Simulation summary

1. CrN (P6$_{3}$/mmc, No. 194), -2% [1$\bar{1}$00] uniaxial strain: DFT (LDA) density of states within about 0.2 eV of the Fermi level 0.682 states/eV per atom
2. Ta6PdPt (Pm-3): HSE03 density of states within about 0.2 eV of the Fermi level 0.844 states/eV per atom
3. WCo3CuAl3 (P4mm): r2SCAN+rVV10 magnetic moment 0.6 μB/atom
4. Cs2GeCl5Br (I4mm): DFT (LDA) electron effective mass 0.56 m_e